Bi1 Li2 Nb1 O6 (space group R3), Bi_{i}^0 defect, 40-atom supercell, elemental reference states
functional: PET-OMat-S (machine-learned potential)
defect formation enthalpy ΔH_f: -3.05 eV

NiAs-type chromium antimonide, (11-20) surface plane, 6.0-Å-thick slab
functional: DFT-PBEsol
E_vac − E_F: 4.56 eV

ordered In0.25Al0.75As (space group Cm), (010) surface plane, 4.1-Å-thick slab
functional: DFT-PBE
calculated smallest direct gap: 2.069 eV

Mo1 S1 Te3 W1, nanosheet
functional: DFT-PBE
remark: doubtful
electron affinity: 3.60 eV

2H-CuGaO2 (space group P63/mmc), (11-20) surface, 4.5 Å film
functional: MACE-MPA-0 (machine-learned potential)
surface energy γ: 0.95 J m⁻²

In2GaSb3 (space group Imm2), (010) surface, 20.3 Å film
functional: DFT-r2SCAN
surface energy γ: 0.48 J m⁻²

B2 Co1 Fe1 (space group I-4m2), (100) surface plane, 5.8-Å-thick slab
functional: DFT-PBEsol
surface energy γ: 3.58 J m⁻²

In2Al3Sb2As3 (space group Cm), Sn substituting for Sb (next to 1 Al and 3 In), 1 in 6
functional: DFT-PBEsol
remark: doubtful: the moment doesn't fit the electron count, so bands are partly filled on this k-mesh
total spin moment m_s of the cell: 0.556 μ_B
maximum local spin moment: 0.081 μ_B

Al1 Cu1 (space group P4/mmm), (110) surface plane, 7.9-Å-thick slab
functional: DFT-PBEsol
density of states within about 0.2 eV of the Fermi energy: 0.351 states/eV per atom

Al2 Ga2 Sr1 (space group Imm2), (010) surface plane, 4.5-Å-thick slab
functional: DFT-PBEsol
mean distance to the closest neighbouring atom: 2.766 Å
separation of the film's two opposite outermost atomic planes: 2.351 Å
smallest interatomic separation: 2.590 Å

As1 In6 P4 Sb1 (space group C222), V_{In}^0 defect (next to 4 P), 24 atoms per supercell
functional: DFT-r2SCAN
average outward displacement of the defect's nearest neighbors: -0.078 Å
largest host-atom relaxation distance: 0.119 Å

ordered CrI0.5Cl2.5, nanosheet
functional: revPBE
remark: doubtful: it includes the strain energy of another functional's geometry
mixing enthalpy ΔH_mix with respect to CrCl3 and CrI3 in the same 2D structure: 10.78 meV atom⁻¹